Computed values

When Ti8Mo2NiPt (I4/mmm) is calculated with MACE-MPA-0 (machine-learned potential) (remark: doubtful: the cell is unstable against strain in DFT), the bulk modulus K is 146 GPa.

When Gd3GaO (Pm-3m, #221) is calculated with DFT (PBEsol) (remark: not the ground state), the bulk modulus K is 87 GPa.

We ran MACE-MPA-0 (machine-learned potential) on Ti4AuAsC2 (P-6m2, #187) and found that its bulk modulus K is 143 GPa.

When SrZrF6 (P312, #149) is calculated with PET-MAD-S 1.6 (machine-learned potential), the bulk modulus K is 24 GPa.

We ran DFT (PBEsol) on CaLu2SbN (P4/mmm) and found that its bulk modulus K is 84 GPa.

We ran PET-OMat-S (machine-learned potential) on Sc3NiGa2Al3 (P-62m, #189) and found that its bulk modulus K is 93 GPa.

We ran DFT (PBEsol) on Rb3LuBr5Cl (P1, #1) and found that its bulk modulus K is 13 GPa.

We ran PET-MAD-S 1.6 (machine-learned potential) on Zr3C2P (P63/mmc) and found that its bulk modulus K is 174 GPa.

We ran CHGNet 0.3.0 (machine-learned potential) on SrCo2O3 (Cmmm, #65) (remark: doubtful: it relaxed to a cell whose proportions differ from the given one's by over 8%) and found that its bulk modulus K is 57 GPa.

When Na2InGaSe4 (I-4, #82) is calculated with PET-OMAD-S (machine-learned potential), the bulk modulus K is 26 GPa.

When BaFeRuO6 (P312) is calculated with PET-OMat-S (machine-learned potential), the bulk modulus K is 79 GPa.

When ZnIn2HfO6 (R3, #146) is calculated with MACE-MPA-0 (machine-learned potential), the bulk modulus K is 145 GPa.

When SrAlPd2Ga (I-4m2, #119) is calculated with DFT (PBEsol), the bulk modulus K is 83 GPa.

We ran PET-OMat-S (machine-learned potential) on MgTaAu2 (I4/mmm, #139) and found that its bulk modulus K is 136 GPa.

When CaCl2 (Pbcn, #60) is calculated with r2SCAN meta-GGA, the bulk modulus K is 32 GPa.

When In4AlAs5 (Imm2) is calculated with DFT (PBEsol), the bulk modulus K is 58 GPa.

When TaRu2Ag (I-4m2, #119) is calculated with MACE-MPA-0 (machine-learned potential), the bulk modulus K is 215 GPa.

When CrMo2Pd6Zn3 (Cmmm, #65) is calculated with DFT (PBEsol) (remark: not the ground state), the bulk modulus K is 184 GPa.

When YNi3Ga2 (Cmmm, #65) is calculated with PET-OMat-S (machine-learned potential), the bulk modulus K is 124 GPa.

We ran Stillinger-Weber (force field) on Zn5Se2Te3 (R3m) and found that its bulk modulus K is 70 GPa.

We ran PET-OMat-S (machine-learned potential) on Al2CS (I-42d, #122) and found that its bulk modulus K is 111 GPa.

We ran r2SCAN meta-GGA on SnSiO4 (Cmmm) and found that its bulk modulus K is 260 GPa.

We ran DFT (PBEsol) on Zn2Al7 (P-31m, #162) and found that its bulk modulus K is 82 GPa.

When LuInS2 (R3m, #160) is calculated with DFT (PBEsol), the bulk modulus K is 48 GPa.